Calculated properties

According to DFT (PBEsol), Zr3ScFeCo3 (space group C2/c) (remark: doubtful: it relaxed to a cell whose proportions differ from the given one's by over 8%) has a net magnetization of 0.25 μ_B/atom. At the r2SCAN meta-GGA level, PdAg₂(001) surface (space group Pnma, orthorhombic) (4.5 Å film) shows a nearest-neighbor distance averaged over all atoms of 2.730 Å, a slab thickness between the outermost nuclei of 2.719 Å and a shortest interatomic distance of 2.694 Å. According to DFT (PBEsol), MgFe₆Ge₆(10-11) surface (space group P6/mmm, hexagonal) (3.8 Å film) has a specific surface energy of 1.53 J m⁻². According to HSE06 hybrid DFT, a neutral Zr self-interstitial (Zrᵢ) in SrZrTeO₆ (space group P312, trigonal) (27-atom cell) has a calculated largest energy gap near the Fermi level of 3.323 eV and a calculated energy gap between occupied and unoccupied states of 3.323 eV. According to BEEF-vdW, Rh replacing Co (RhCo) in Hf₂Ir₂Co₂InAl (space group P-4m2, tetragonal) (1 in 8) has a mean density of states in a window of roughly ±0.4 eV centred on EF of 0.390 states/eV per atom, a near-EF spin polarization of 39.60 %, a net spin magnetization integrated over the cell of 8.011 Bohr magnetons and a highest spin magnetic moment among all atomic sites of 1.220 Bohr magnetons. At the r2SCAN meta-GGA level, P replacing S (PS) (site 3 of 3) in Ba₆PtS₅ (space group C2/m, monoclinic) (1 in 15) shows a net spin magnetization integrated over the cell of 1 Bohr magnetons. At the DFT-LDA level, the (110) surface of Zr2MoCu (space group P4/mmm) (4.7 Å film) (remark: doubtful: it includes the strain energy of another functional's geometry) shows a specific surface energy of 1.92 J m⁻². According to PET-OMAD-S (machine-learned potential), Ag₆ZnGa₅ (space group C2/m, monoclinic) (remark: without LO-TO splitting) has an ω_max(Γ) of 178 1/cm. According to DFT-LDA, SrLaAgSe₃(100) surface (space group P2₁/m, monoclinic) (7.6 Å film) (remark: doubtful: it includes the strain energy of another functional's geometry) has a specific surface energy of 0.82 J m⁻². According to r2SCAN+SOC, SrLaAg₂Ge₂(11-20) surface (space group P-3m1, trigonal) (9.1 Å film) has a calculated energy gap of 0.00 eV. According to rev-vdW-DF2, Sn₂PtS₆ (space group C2/m, monoclinic) has a mean atomic volume of 21.5 Å^3/atom. At the r2SCAN meta-GGA level, F substituting for O (site 2 of 2) in LaYCu2O4 (space group P-3m1) (1 in 16) shows a unit-cell edge length a of 3.717 Å, a unit cell dimension c of 11.29 Å, an average distance from the impurity site to its closest neighbour of 2.065 Å and a relative change in volume per atom of 0.962 %. At the r2SCAN meta-GGA level, In substituting for Co in Co2ZrSi2 (space group I4/mmm) (25% In) shows a unit-cell edge length a of 3.765 Å, a unit cell dimension c of 10.23 Å, a mean dopant–neighbour distance over the 4 closest atoms of 2.504 Å and a relative change in volume per atom of 9.217 %. At the HISS level, L10 VIr (space group P4/mmm) shows a mean density of states in a window of roughly ±0.4 eV centred on EF of 0.720 states/eV per atom. At the SOGGA level, InGa₃AsSb₃(11-20) surface (space group R3m, rhombohedral) (10.8 Å film) shows a calculated energy gap of 0.47 eV. According to r2SCAN meta-GGA, a 2D form of MoVSe₂Te₂ (space group Pm, monoclinic) (3 layers) has a mean density of states in a window of roughly ±0.2 eV centred on EF of 0.355 states/eV per atom, a near-EF spin polarization of -46.31 % and a highest spin magnetic moment among all atomic sites of 1.088 Bohr magnetons.